{"compound": "Ga1 In5 Te6", "system": "two-dimensional structure", "method": "PBEsol", "electron affinity [eV]": 3.9}
{"compound": "Ru1 W7", "space_group": "P-4m2", "method": "PET-OMat-S (machine-learned potential)", "remark": "without LO-TO splitting", "highest zone-center phonon [cm-1]": 241}
{"compound": "Ti2AlO4", "space_group": "Fd-3m", "system": "at 9 GPa", "method": "PET-OMat-S (machine-learned potential)", "volume [Å³/atom]": 10}
{"compound": "calcium hexaboride (CaB6)", "space_group": "Pm-3m", "system": "using the LaB6 cell parameters", "method": "PBEsol", "longitudinal speed of sound in a polycrystal [km/s]": 10.31, "transverse speed of sound in a polycrystal [km/s]": 5.817, "elastic Debye temperature [K]": 892.4, "experiment": "unstrained CaB6 (Pm-3m): Debye temperature 1085 K"}
{"compound": "Nb1 O6 Sc1 Sr2", "space_group": "Amm2", "method": "PBE", "hole mass (harmonic mean over directions) [m_e]": 1.530}
{"compound": "Ba1 F6 Te1", "space_group": "Fdd2", "system": "+2% [010] uniaxial strain, lateral dimensions fixed", "method": "PET-OMat-S (machine-learned potential)", "energy relative to the unstrained cell [meV/atom]": 1.123, "uniaxial stress, positive in tension [GPa]": 0.990}
{"compound": "C5 Si4 V1", "space_group": "Imm2", "method": "r2SCAN", "remark": "doubtful: it includes the strain energy of another functional's geometry", "formation energy [eV/atom]": -0.2}
{"compound": "Ge3Si7", "space_group": "Imm2", "system": "-0.8% biaxial strain in the (001) plane", "method": "Tersoff (force field)", "energy relative to the unstrained cell [meV/atom]": 1.233, "mean in-plane stress, positive in tension [GPa]": -1.194}
{"compound": "CdMgZn2Se4", "space_group": "P-42m", "system": "+1.6% biaxial strain in the (110) plane", "method": "PBE", "lattice constant a [Å]": 5.902, "lattice constant c [Å]": 6.063, "density [g/cm³]": 4.588, "mean distance to the nearest neighbour [Å]": 2.546, "shortest distance from Cd to its first shell of neighbours [Å]": 2.675, "longest distance from Cd to its first shell of neighbours [Å]": 2.685}
{"compound": "RuNiSi", "space_group": "F-43m", "method": "PBEsol", "computed band gap [eV]": 0.0}
{"compound": "w-boron nitride", "system": "uniaxially strained by +3% along [0001]", "method": "non-SCC DFTB (tight binding)", "hole mass (harmonic mean over directions) [m_e]": 0.601, "energy relative to the unstrained cell [meV/atom]": 10.81, "uniaxial stress, positive in tension [GPa]": 16.91}
{"compound": "TaNbSSe3", "space_group": "P3m1", "method": "PBEsol", "computed band gap [eV]": 0.0}